dielectric-dependent r2SCAN hybrid on r2SCAN geometries predicts that Si on Ga's site at the Ga core of the Frank partial of vacancy type in GaAs (space group F-43m) (Burgers vector 1/3⟨111⟩, line along ⟨110⟩, fault plane (111), lowest core structure found, one defect per 16.0 Å of line) (remark: the same calculation in r2SCAN missed its lab check in Si; includes the potential of a charged line, which depends on the cell) has a binding energy to the dislocation (positive if they attract, charge +1) of 0.56 eV.
r2SCAN meta-GGA predicts that substitutional Si on the C site at the Si core of the vacancy Frank partial in SiC (space group No. 186) (4H polytype, Burgers vector 1/4[0001], line along ⟨11-20⟩, fault plane (0001), lowest core structure found, one defect per 12.3 Å of line) (remark: this method missed its lab check in Si; the clean core has a lower form, which was corrected for; the core shifts or is rebuilt, so it depends on the defects' spacing) has a binding energy to the dislocation (positive if they attract, charge 0) of 4.07 eV.
HSE06 on r2SCAN geometries predicts that interstitial Cl at the perfect screw dislocation in Si (space group Fd-3m) (Burgers vector 1/2⟨110⟩, line along ⟨110⟩, core structure: glide set, reconstructed with a double period, one defect per 15.4 Å of line) (remark: the same calculation in r2SCAN missed its lab check) has a binding energy to the dislocation (positive if they attract, Fermi level 0.22 eV above the valence band) of 2.73 eV and a binding energy to the dislocation (positive if they attract, Fermi level 0.95 eV above the valence band) of 2.73 eV.